Computed values

Calculations on Ti$_{4}$HfC$_{4}$As (space group P-6m2, hexagonal) (rich: C) with r²SCAN yield a surface energy of the easiest face's energetically favored termination at the upper limit of the C chemical potential of 0.58 J/m² and a WF of the most easily formed facet in its most stable termination at the carbon-rich chemical potential limit of 5.47 eV. Calculations on Ti5C4As (space group P63/mmc) (rich: C) with r²SCAN yield a surface energy of the easiest face's energetically favored termination at the upper limit of the C chemical potential of 0.70 J/m² and a WF of the most easily formed facet in its most stable termination at the carbon-rich chemical potential limit of 5.56 eV. With r²SCAN, we obtain for Ta4Pt2C3 (space group P-3m1) (rich: C) a surface energy of the easiest face's energetically favored termination at the upper limit of the C chemical potential of 1.29 J/m² and a WF of the most easily formed facet in its most stable termination at the carbon-rich chemical potential limit of 4.39 eV.